Simulation summary

Compound & Space group & Theory & Remark & Li2LaBiSe4–Li2LaBiS4 mixing energy (P2/m endmembers as reference) [meV/atom] \\
\hline
Li2LaBiSe2S2 & P2/m & DFT (r2SCAN) & doubtful: the cell and its end members may not have kept one structure & 20.08 \\